{"compound": "NiLuZn", "space_group": "P-62m", "method": "PBEsol", "average DOS within approximately ±0.2 eV of the Fermi level [states/eV per atom]": 0.795, "arithmetic mean of the Voigt and Reuss shear moduli [GPa]": 24.96, "Hill Young's modulus EH [GPa]": 69.47, "elastic modulus C11 [GPa]": 127.7, "elastic modulus C12 [GPa]": 101.8, "elastic modulus C13 [GPa]": 95.29}
{"compound": "Nb2PdSi2", "space_group": "Immm", "system": "uniaxial [100] strain of +0.75%", "method": "r2SCAN-L", "average DOS within approximately ±0.2 eV of the Fermi level [states/eV per atom]": 0.336, "elastic strain energy [meV atom⁻¹]": 0.525, "σ (uniaxial, tension positive) [GPa]": 1.593}
{"compound": "Ge2Ti2VZr", "space_group": "P-4m2", "method": "TPSS", "average DOS within approximately ±0.2 eV of the Fermi level [states/eV per atom]": 0.902}
{"compound": "NbRuTaV", "space_group": "P4mm", "system": "using the TaVMoRu cell parameters", "method": "HSE06", "average DOS within approximately ±0.2 eV of the Fermi level [states/eV per atom]": 0.405, "average electron speed at the Fermi level [10⁵ m/s]": 5.753}
{"compound": "Sr2LuWO6", "space_group": "C2/m", "method": "MS-B86bl", "average DOS within approximately ±0.2 eV of the Fermi level [states/eV per atom]": 0.362}
{"compound": "PtS3TeV", "space_group": "P3m1", "method": "rVV10", "average DOS within approximately ±0.2 eV of the Fermi level [states/eV per atom]": 0.416, "spin polarisation near the Fermi level [%]": 83.22, "arithmetic mean of the Voigt and Reuss shear moduli [GPa]": 19.46, "Hill Young's modulus EH [GPa]": 50.63, "elastic modulus C11 [GPa]": 114.1, "elastic modulus C12 [GPa]": 50.18}
{"compound": "Cd3HgS2Se2", "space_group": "R3m", "method": "HSE06", "average DOS within approximately ±0.2 eV of the Fermi level [states/eV per atom]": 0.089}
{"compound": "Fe7Ni", "space_group": "R-3m", "method": "PBEsol", "average DOS within approximately ±0.2 eV of the Fermi level [states/eV per atom]": 1.223, "spin polarisation near the Fermi level [%]": -13.39, "arithmetic mean of the Voigt and Reuss shear moduli [GPa]": 90.90, "Hill Young's modulus EH [GPa]": 233.2, "elastic modulus C11 [GPa]": 316.1, "elastic modulus C12 [GPa]": 118.8}
{"compound": "Ti3Cu", "space_group": "P4/mmm", "method": "HSE06", "average DOS within approximately ±0.2 eV of the Fermi level [states/eV per atom]": 0.474, "average electron speed at the Fermi level [10⁵ m/s]": 3.100}
{"compound": "MoRuTaTi", "space_group": "P4mm", "method": "TPSS", "average DOS within approximately ±0.2 eV of the Fermi level [states/eV per atom]": 0.728, "average electron speed at the Fermi level [10⁵ m/s]": 4.028}
{"compound": "TaSe2", "space_group": "R-3m", "system": "+1.12% shear strain between [1-100] and [11-20]", "method": "rVV10", "average DOS within approximately ±0.2 eV of the Fermi level [states/eV per atom]": 0.581, "average electron speed at the Fermi level [10⁵ m/s]": 4.664, "elastic strain energy [meV atom⁻¹]": 0.450, "shear stress [GPa]": 0.542}
{"compound": "BaCoP2Pt", "space_group": "I-4m2", "method": "vdW-DF2", "average DOS within approximately ±0.2 eV of the Fermi level [states/eV per atom]": 0.707, "spin polarisation near the Fermi level [%]": 9.50, "largest on-site spin moment [Bohr magnetons]": 1.346}
{"compound": "AgSn2Y", "space_group": "P4/mmm", "method": "r2SCAN-L", "average DOS within approximately ±0.2 eV of the Fermi level [states/eV per atom]": 0.440}
{"compound": "Ge2MoSi2W", "space_group": "Amm2", "method": "PBEsol", "average DOS within approximately ±0.2 eV of the Fermi level [states/eV per atom]": 0.138, "arithmetic mean of the Voigt and Reuss shear moduli [GPa]": 171.3, "Hill Young's modulus EH [GPa]": 402.2, "unscreened plasma energy averaged over polarisation directions [eV]": 2.432, "direction-averaged resistivity scaling figure of merit (ρ0λ) [10⁻¹⁶ Ω m²]": 51.37, "Voigt-Reuss-Hill Poisson ratio ν_VRH": 0.174}
{"compound": "GaHfIr", "space_group": "F-43m", "method": "PBEsol", "average DOS within approximately ±0.2 eV of the Fermi level [states/eV per atom]": 1.608, "average electron speed at the Fermi level [10⁵ m/s]": 2.284}
{"compound": "C2LaLu", "space_group": "R-3m", "method": "r2SCAN", "average DOS within approximately ±0.2 eV of the Fermi level [states/eV per atom]": 1.209, "unscreened plasma energy averaged over polarisation directions [eV]": 4.844, "ωp (basal plane) [eV]": 4.728, "intraband plasma frequency ωp (E ∥ c) [eV]": 5.069, "direction-averaged resistivity scaling figure of merit (ρ0λ) [10⁻¹⁶ Ω m²]": 8.091, "in-plane ρλ product [10⁻¹⁶ Ω m²]": 8.556}
{"compound": "Hf2Sn", "space_group": "P63/mmc", "method": "HSE06", "remark": "doubtful", "average DOS within approximately ±0.2 eV of the Fermi level [states/eV per atom]": 0.307}
{"compound": "InCu2Bi", "space_group": "Pmmn", "method": "PBEsol", "average DOS within approximately ±0.2 eV of the Fermi level [states/eV per atom]": 0.326, "arithmetic mean of the Voigt and Reuss shear moduli [GPa]": 30.79, "Hill Young's modulus EH [GPa]": 82.29, "Voigt-Reuss-Hill Poisson ratio ν_VRH": 0.336, "vL (polycrystal) [km s⁻¹]": 3.599, "speed of sound (shear waves, polycrystal) [km s⁻¹]": 1.788}
{"compound": "Nb2ReZn", "space_group": "P4/mmm", "method": "HSE06", "average DOS within approximately ±0.2 eV of the Fermi level [states/eV per atom]": 0.536, "average electron speed at the Fermi level [10⁵ m/s]": 4.311, "arithmetic mean of the Voigt and Reuss shear moduli [GPa]": 74.77, "Hill Young's modulus EH [GPa]": 199.2, "elastic modulus C11 [GPa]": 325.8, "elastic modulus C12 [GPa]": 149.6}
{"compound": "O4PtRu", "space_group": "Cmmm", "method": "r2SCAN", "average DOS within approximately ±0.2 eV of the Fermi level [states/eV per atom]": 0.587}
{"compound": "Sc2IrZn", "space_group": "Fm-3m", "method": "HSE06", "average DOS within approximately ±0.2 eV of the Fermi level [states/eV per atom]": 0.431, "average electron speed at the Fermi level [10⁵ m/s]": 6.249}
{"compound": "SiSe2F5", "space_group": "C2/m", "system": "+1.5% shear strain between [100] and [010]", "method": "r2SCAN+D3(BJ)", "average DOS within approximately ±0.2 eV of the Fermi level [states/eV per atom]": 0.111, "elastic strain energy [meV atom⁻¹]": 0.360, "shear stress [GPa]": 0.489}
{"compound": "Ir2MoTa", "space_group": "I-4m2", "method": "HSE12s", "average DOS within approximately ±0.2 eV of the Fermi level [states/eV per atom]": 0.674, "average electron speed at the Fermi level [10⁵ m/s]": 4.598}
{"compound": "Zr3S2SeTe3", "space_group": "Cm", "system": "at 6 GPa", "method": "HSE06+D3(BJ)", "average DOS within approximately ±0.2 eV of the Fermi level [states/eV per atom]": 0.251}